OH-terminated amorphous HfO2 (6.7 OH nm⁻²), HfI4 adsorbed on a full inhibitor layer of (dimethylamino)trimethylsilane (bound by SiMe3(NMe2) + H* → SiC3H9* + C2H7N; 2.5 per nm²), less one molecule per cell,, 1.19 nm² cell; transition-state theory on ωB97M-V//r2SCAN+rVV10 (remark: not checked against measurements; it binds more strongly between the inhibitors; one patch of a glass that a learned potential made; with estimated vibrations); activation energy of non-dissociative desorption at 250 °C (Arrhenius): 1.79 eV; log10(k_des/s⁻¹) for molecular desorption at 150 °C: -2.1; log10(k_des/s⁻¹) for molecular desorption at 250 °C: 2.0; log10(k_des/s⁻¹) for molecular desorption at 350 °C: 4.7